Computed values

Nb3Bi in Pm-3n, (221) surface | DFT (r2SCAN) | surface energy per unit area 1.89 J m-2
cesium barium chloride (Cs₄BaCl₆) in R3̄c, (101̄0) facet | r2SCAN+rVV10 | surface energy per unit area 0.26 J m-2
ReTeSe(001) surface in P1̄ | DFT (r2SCAN) | surface energy per unit area 0.04 J m-2
LiPd2Ag3 in P4/mmm, (001) surface | DFT (r2SCAN) | surface energy per unit area 1.03 J m-2
Nb₃V intermetallic in Fm3̄m, (110) facet | DFT (r2SCAN) | surface energy per unit area 2.24 J m-2
AlB2-type manganese diboride(112̄2) surface in P6/mmm | DFT (r2SCAN) | surface energy per unit area 1.90 J m-2
Sr₂Cu₃Sn₅ intermetallic in Ibam, (021) facet | DFT (r2SCAN) | surface energy per unit area 0.64 J m-2
strontium copper zinc phosphide (Sr₁₇Cu₁₈ZnP₁₈) in C2, (310) facet | DFT (r2SCAN) | surface energy per unit area 0.91 J m-2